DFT results

When Ba1 Gd1 S2 (space group R-3m) is calculated with DFT-PBEsol, the mean density of states in a window of roughly ±0.2 eV centred on E<sub>F</sub> is 0.814 states/eV per atom, the ⟨v<sub>F</sub>⟩ is 2.779 10⁵ m/s, the spin polarisation in the vicinity of the Fermi level is -59.67 % and the maximum local spin moment is 6.711 μB.
When Ag1 Au2 Co2 Zn2 (space group C2/m) is calculated with DFT-PBEsol (remark: doubtful: it relaxed to a cell whose proportions differ from the given one's by over 8%), the mean density of states in a window of roughly ±0.2 eV centred on E<sub>F</sub> is 0.776 states/eV per atom, the spin polarisation in the vicinity of the Fermi level is -53.55 % and the maximum local spin moment is 1.424 μB.
When Au5Cu3 (space group I4mm) is calculated with EV93, the mean density of states in a window of roughly ±0.2 eV centred on E<sub>F</sub> is 0.269 states/eV per atom.
When As1 Ba1 Cu1 F1 (space group P4/nmm) is calculated with DFT (r2SCAN), the mean density of states in a window of roughly ±0.2 eV centred on E<sub>F</sub> is 0.346 states/eV per atom.
When FeAu5 (space group Cmmm) is calculated with MGGAC (remark: not the ground state), the mean density of states in a window of roughly ±0.2 eV centred on E<sub>F</sub> is 0.415 states/eV per atom, the spin polarisation in the vicinity of the Fermi level is -38.41 % and the maximum local spin moment is 3.319 μB.
We ran GAM on Au1 O2 Sr1 (space group Cmmm) and found that its mean density of states in a window of roughly ±0.2 eV centred on E<sub>F</sub> is 0.141 states/eV per atom.
When CaCuO2 (space group P4/mmm) is calculated with DFT (r2SCAN), the mean density of states in a window of roughly ±0.2 eV centred on E<sub>F</sub> is 0.173 states/eV per atom and the ⟨v<sub>F</sub>⟩ is 6.811 10⁵ m/s.
We ran optB86b-vdW on In1 Pd1 (space group Pm-3m) (biaxial ε<sub>∥</sub> = +1.2%, (110) plane) and found that its mean density of states in a window of roughly ±0.2 eV centred on E<sub>F</sub> is 0.380 states/eV per atom, its ⟨v<sub>F</sub>⟩ is 9.324 10⁵ m/s, its elastic strain energy is 2.041 meV/atom and its mean biaxial stress (tension positive) is 1.742 GPa.